First-principles data

Formula; Space group; Case; Method; Remark; Activation energy for Mo-vacancy-mediated diffusion at equilibrium under Mo-rich conditions, referenced to the most stable site [eV]; Q (V_Mo mechanism, equilibrium, Al-rich, from the most stable site) [eV]
Mo3Al; Pm-3n; dissolved Ti, rich limits set by the pure elements or spontaneous vacancies, ignoring other compounds; RPBE on r2SCAN geometries; "the same calculation in r2SCAN missed its lab check; this route is in doubt"; 6.24; 5.93